Calculated properties

[TASK] V_N defect in the interface region of Si3N4 on Si(111), 3.6 Å into the amorphous Si3N4 from interface 2, at a site bonded to 3 Si (remark: one site in one model; includes a wider rearrangement of the stack; the carrier is trapped on other atoms nearby; its rebonding leaves an atom further out short of a bond; not converged with the cell's size; the same calculation in HSE06 missed its lab check): effective U for charge state +2 = -0.92 eV, effective U for charge state +1 = 2.33 eV, effective U for charge state 0 = -0.48 eV
[ωB97M-V//ωB97X-D3(BJ)] the gas-phase dissociation Ta(tBu)Cl4⁺ → TaCl4 + tBu⁺ (remark: not checked against measurements): D(0 K) = 0.27 eV